Within DFT-PBEsol, a neutral Pd antisite on the Sn site (PdSn) in Pd13Sn2 [P-1, No. 2] (supercell of 30 atoms) is found to have an electronic density of states near the Fermi level (within about 0.4 eV) of 1.231 states/eV per atom.
Within r2SCAN+SOC, ZrTi6Sb6 [P6/mmm, No. 191] is found to have an electronic density of states near the Fermi level (within about 0.4 eV) of 0.532 states/eV per atom.
In on the Al site (InAl) in Zr3CuAl3Si2 [P31m, No. 157] (1/9 substitution) was studied in r2SCAN+SOC, where its electronic density of states near the Fermi level (within about 0.4 eV) equals 0.367 states/eV per atom.
Pt on the Au site (PtAu) in NbAu2 [Cmcm, No. 63] (1/24 substitution) was studied in OFR2, where its electronic density of states near the Fermi level (within about 0.4 eV) equals 0.595 states/eV per atom.
A neutral Co vacancy (VCo) (next to 1 Al, 2 Co and 9 Cu) in Co4Cu7Al [Cm, No. 8] (supercell of 36 atoms) was studied in DFT-PBEsol, where its electronic density of states near the Fermi level (within about 0.4 eV) equals 0.809 states/eV per atom, its degree of spin polarisation around EF equals -51.46 %, its total spin moment ms of the cell equals 14.26 μ_B and its largest atomic spin magnetic moment equals 1.403 μ_B.
Within HISS, D019 MoCo3 is found to have an electronic density of states near the Fermi level (within about 0.4 eV) of 0.506 states/eV per atom, a degree of spin polarisation around EF of -1.15 % and a largest atomic spin magnetic moment of 2.066 μ_B.
Within HSE12s, P on the Te site (PTe) in ScPd5Te [P4/mmm, No. 123] (1/4 substitution) is found to have an electronic density of states near the Fermi level (within about 0.4 eV) of 0.234 states/eV per atom.
IrRh3Co4Al8 [P4/mmm, No. 123] was studied in DFT-PBEsol, where its electronic density of states near the Fermi level (within about 0.4 eV) equals 0.381 states/eV per atom, its degree of spin polarisation around EF equals 5.52 %, its largest atomic spin magnetic moment equals 0.234 μ_B and its alloy formation enthalpy from the P4/mmm parent compounds RhCoAl2 and IrCoAl2 equals 3.312 meV per atom.
Within DFT-HSE06, Na on the Y site (NaY) in tetragonal YC2 [I4/mmm, No. 139] (1/8 substitution) is found to have an electronic density of states near the Fermi level (within about 0.4 eV) of 0.205 states/eV per atom.
Within DFT (LDA), Ga substituting for Zn (site 2 of 5) in Ba2CuZn7 [P-4m2] (14.3% Ga) is found to have an electronic density of states near the Fermi level (within about 0.4 eV) of 0.566 states/eV per atom.
WReS4 [P-1] was studied in rVV10, where its electronic density of states near the Fermi level (within about 0.4 eV) equals 0.320 states/eV per atom, its G_Hill equals 30.26 GPa, its VRH Young's modulus equals 76.74 GPa and its Poisson's ratio (Voigt–Reuss–Hill average) equals 0.268.
Within DFT-PBEsol, Si on the P site (SiP) (site 1 of 2) in Y5P4Sb [R-3m, No. 166] (1/12 substitution) is found to have an electronic density of states near the Fermi level (within about 0.4 eV) of 0.236 states/eV per atom.
Within DFT (LDA), a neutral Al antisite on the Pt site (AlPt) in CoPt2Al [P4/mmm, No. 123] (supercell of 32 atoms) is found to have an electronic density of states near the Fermi level (within about 0.4 eV) of 1.080 states/eV per atom, a degree of spin polarisation around EF of -49.78 %, a total spin moment ms of the cell of 10.09 μ_B and a largest atomic spin magnetic moment of 1.076 μ_B.
Within DFT-r2SCAN, Se on the As site (SeAs) in La2PdZnAs2O2 [P-4m2, No. 115] (1/8 substitution) is found to have an electronic density of states near the Fermi level (within about 0.4 eV) of 0.308 states/eV per atom.
Within OFR2, a neutral Zn-on-Y antisite in YZnIn6 [P4/mmm] (32-atom cell) is found to have an electronic density of states near the Fermi level (within about 0.4 eV) of 0.479 states/eV per atom.
Within DFT-r2SCAN, Y7Ni2TeSe [Imm2] is found to have an electronic density of states near the Fermi level (within about 0.4 eV) of 0.833 states/eV per atom and an alloy formation enthalpy from the Imm2 parent compounds Y7Ni2Te2 and Y7Ni2Se2 of 1.953 meV per atom.